DFT results

CsRbMg2As2 in P4mm, on the lattice of CsRbMg2P2 by LDA => calculated VBM–CBM gap 1.28 eV
CaYIr₄ in F4̄3m, no. 216, under biaxial strain of +1% in the (001) plane by HISS => calculated VBM–CBM gap 0.00 eV
Ca6S5Se in C2/m, -1% uniaxial strain along [100] by PBEsol => calculated VBM–CBM gap 2.03 eV
Au₄Pd₃ in I4/mmm, no. 139 by PBEsol => calculated VBM–CBM gap 0.00 eV
ZrGeO₄ in Cmmm, no. 65, under biaxial strain of -1.5% in the (001) plane by HSE06 => calculated VBM–CBM gap 3.14 eV
Zn2GeO4 in I-42m by PBEsol => calculated VBM–CBM gap 2.00 eV; vs experiment: Zn2GeO4 (R-3): band gap 4.68 eV
Ga₃B₄P₇ in R3m, no. 160 by WC => calculated VBM–CBM gap 0.26 eV
AlB₄As₅ in R3m, no. 160 by HSE03 => calculated VBM–CBM gap 0.42 eV
ScHOSe in P21/m, on the lattice of YHOSe by HISS => calculated VBM–CBM gap 2.92 eV
Mo2N in R-3m, at 8 GPa by vdW-DF3-opt1 => calculated VBM–CBM gap 0.00 eV; vs experiment: Mo2N (phase not stated) at ambient pressure: band gap 0 eV (a metal, no gap)
Cd₂Zn₃S₃Se₂ in R3m, no. 160 by HSE06 => calculated VBM–CBM gap 1.81 eV
CdZn3W4O16 in P2 by PBEsol => calculated VBM–CBM gap 2.87 eV
NaLi₂Se₃S₆ in Imm2, no. 44 by r2SCAN+D3(BJ)-ATM => calculated VBM–CBM gap 0.00 eV
Lu₄SnC₂As in P6̄m2, no. 187 by WC => calculated VBM–CBM gap 0.00 eV
Sc4ZrN4 in I4/m by LDA => calculated VBM–CBM gap 0.00 eV
ZrPtGe in F-43m, -1.5% biaxial strain in the (001) plane by LDA => calculated VBM–CBM gap 1.14 eV
SrPtGa in P63/mmc by PBEsol+SOC => calculated VBM–CBM gap 0.00 eV
InGa3Te10 in Cm by revPBE0 => calculated VBM–CBM gap 1.83 eV
Al₂Ga₂SbAs₃ in Pmm2, no. 25, under biaxial strain of +1.5% in the (001) plane by DD-RSH-CAM => calculated VBM–CBM gap 1.23 eV
InSb, pressurized to 3 GPa by B1WC => calculated VBM–CBM gap 0.70 eV; vs experiment: InSb (zincblende, F-43m) at ambient pressure: band gap 0.18 eV (298 K)
LaNi2In in R-3m by vdW-DF-C09 => calculated VBM–CBM gap 0.00 eV
Mg₂Cd₄ZnS₇ in R3m, no. 160 by HSE12s => calculated VBM–CBM gap 2.64 eV
LaYPd₂ in Pm, no. 6 by rVV10+U => calculated VBM–CBM gap 0.00 eV
Ga₃Al₃B₂P₈ in R3m, no. 160 by r²SCAN => calculated VBM–CBM gap 0.96 eV